When Ag$_{3}$BiCd$_{2}$O$_{6}$ (space group C2/m, No. 12) is calculated with DFT (r2SCAN), the relative change in cell parameter a (%) for a relative volume change of 1% is 0.43, the percent change in lattice parameter b per 1% change in volume is 0.46 and the percentage lattice strain Δc/c at 1% volume dilatation is 0.07.

When Li8GeO6 (space group P63cm) is calculated with DFT (r2SCAN), the relative change in cell parameter a (%) for a relative volume change of 1% is 0.33 and the percentage lattice strain Δc/c at 1% volume dilatation is 0.34.

When Zr$_{6}$N (space group P-31m, No. 162) is calculated with DFT (r2SCAN), the relative change in cell parameter a (%) for a relative volume change of 1% is 0.33 and the percentage lattice strain Δc/c at 1% volume dilatation is 0.34.

We ran DFT (r2SCAN) on Ta3B4 (space group Immm) and found that its relative change in cell parameter a (%) for a relative volume change of 1% is 0.31, its percent change in lattice parameter b per 1% change in volume is 0.36 and its percentage lattice strain Δc/c at 1% volume dilatation is 0.32.